Calculated properties

1. CuNd2S4 (I4/mmm, #139): SevenNet-0 (machine-learned potential) stiffness matrix element C44 14.17 GPa, Poisson's ratio (Hill) 0.384, polycrystalline longitudinal elastic wave velocity vl 4.861 km/s, polycrystalline shear wave velocity 2.107 km/s, elastic Debye temperature θD 255.8 K
2. Al6P5N (P31m, #157), +2.4% equibiaxial strain in (0001): DFT-PBEsol energy relative to the unstrained structure 13.38 meV per atom, half-trace of the in-plane stress tensor (compression negative) 4.750 GPa